First-principles data

FeB-type LaSi by PET-MAD-S 1.6 (machine-learned potential) → formation energy from the elements -0.82 eV/atom [experiment: formation enthalpy = -130 kJ/mol, or -0.65 eV/atom (298 K)]
Al3Pt2 (space group P-3m1), neutral Al vacancy defect (6-fold site), 30-atom cell by PBEsol → average outward displacement of the defect's nearest neighbors -0.040 Å, largest displacement of a host atom 0.046 Å
BiAgK2Sb2 (space group P-4m2), neutral Ag vacancy defect, 24-atom cell by PBEsol → average outward displacement of the defect's nearest neighbors 0.158 Å, largest displacement of a host atom 0.159 Å
HgCdAsI (space group R3m) by LDA → unit-cell parameter a 4.448 Å, c 22.28 Å, crystallographic density D_x 6.720 g/cc, mean nearest-neighbour distance 2.643 Å, shortest interatomic distance 2.530 Å
CuO (space group P4_2/mmc) by r²SCAN → electronic DOS in a window of about ±0.2 eV centered on the Fermi energy 0.548 states/eV per atom, average band velocity magnitude at E_F 2.995 10⁵ m/s
Pb3S2Se (space group I4/mmm), I substituting for S, 1 in 10 by rev-vdW-DF2 → computed maximum gap around the Fermi energy 0.553 eV, computed HOMO-LUMO gap 0.000 eV
Ir2CoSi6 (space group Immm) by r2SCAN+rVV10 → average volume per atom 14.2 A^3/atom
ordered W0.5Mo0.5S2 (space group P-3m1), Br substitutional on S (site 3 of 4), 1 in 32 by PBE+D3(BJ) → substitutional energy 1.95 eV
Mo2WTaS8 (space group Pmm2), Cl substitutional on S (next to 1 Mo and 2 W), 1 in 16 by rVV10 → substitutional energy 0.71 eV
h-BN-type MgO, (11-20) surface, 8.7 Å film by PBE → valence band maximum below the vacuum level 5.27 eV [experiment: MgO (Fm-3m): ionisation energy = 6.7 eV (MIES)]
ordered In0.5Ga0.5P (space group Cm), Hf substitutional on In (site 1 of 2), 11.1% Hf by PBE (remark: doubtful: the moment doesn't fit the electron count, so bands are partly filled on this k-mesh) → total magnetic moment per cell 0.750 μB, maximum site-projected spin moment 0.251 μB
AlGaMnSe4 (space group R3m), two-dimensional crystal, 2 layers by PBE+D3(BJ) → mean nearest-neighbour distance 2.438 Å, separation of the outermost nuclei along the surface normal 22.59 Å, mean interlayer spacing ⟨d⟩ 12.80 Å
ScSbSeTe2 (space group R3m), two-dimensional crystal, 1 layer by LAK (remark: doubtful) → valence band maximum below the vacuum level 5.20 eV
Sb3GaSe4Te2, neutral Sb vacancy defect (site 2 of 3) in a sheet, 20-atom cell by LDA (remark: doubtful) → E_vac − E_F 5.29 eV
ordered Ge0.25Si0.75O2 (space group C2), neutral Si self-interstitial, 24-atom cell, from the pure elements by SevenNet-0 (machine-learned potential) → ΔE_f 1.67 eV
VTiSi4 (space group P2/c), neutral vanadium vacancy defect, 24-atom cell, from the pure elements by PBEsol (remark: doubtful: it includes the strain energy of another functional's geometry) → ΔE_f 3.26 eV
Te8Se (space group C2), (100) surface, 14.8 Å film by PBE → electron affinity (EA) 4.15 eV
Al5Mo (space group P6_322), neutral Mo vacancy defect, 48-atom cell by revTPSS → electronic DOS in a window of about ±0.4 eV centered on the Fermi energy 0.241 states/eV per atom
Zn3S2Se (space group R3), Ga substituting for Zn (site 2 of 4), 1 in 12 by PBEsol → unit-cell parameter a 6.722 Å, c 18.95 Å, mean dopant-site bond length (CN = 4) 2.495 Å, atomic volume change ΔΩ/Ω_0 1.566 %
TaHfTe4 (space group P2/m) by r2SCAN+D3(BJ) → average volume per atom 28.5 A^3/atom
Na2Se3 (space group Cmc21) by LDA → average volume per atom 22.8 A^3/atom
L11 CuPt, (10-10) surface, 4.7 Å film by PBE → computed band gap E_g 0.00 eV
Hf2Ta2VC5 (space group R3m) by MACE-MPA-0 (machine-learned potential) → formation energy from the elements -0.76 eV/atom
ordered WSe1.5S0.5 (space group Cm), two-dimensional crystal, 1 layer by r2SCAN+D3(BJ) → mean nearest-neighbour distance 2.468 Å, separation of the outermost nuclei along the surface normal 3.384 Å, unit-cell parameter a 3.269 Å, length of lattice vector b 5.659 Å